Zn diffusion along the coincidence interface of Ru(0001) with Si-terminated 3C-SiC(111), matched at 4:3 surface cells, rotated by 30°, SiC strained by 1.4% and 1.4%
functional: DFT-r2SCAN
remark: this method missed its lab check; an idealized interface
Em(Zn_Ru–V_Ru) along [2-1-10]: 1.80 eV
Em(Zn_Ru–V_Ru) along [01-10]: 1.80 eV
migration energy of the Zn interstitial or interstitialcy along [2-1-10]: 1.03 eV
migration energy of the Zn interstitial or interstitialcy along [01-10]: 1.03 eV